{"formula": "non-crystalline InGaZnO4 formed by cooling at 270 kelvin per picosecond", "case": "H atom (neighbours Ga at 1.74 Å (which has 4 O), In at 1.97 Å (4 O); nearest O at 2.45 and 2.50 Å) at an O vacancy holding two H (charge 0; as two H on metals; the missing O was bonded to 2 In and 2 Ga; nearest metals Ga at 1.8 Å, In at 2.1 Å, Ga at 2.4 Å, In at 2.5 Å and In at 3.6 Å)", "xc": "r²SCAN", "remark": "such values missed their lab check, which had only other elements; a learned potential made the glass", "quadrupolar coupling C_Q(²H) [MHz]": 0.068, "EFG asymmetry parameter η": 0.06}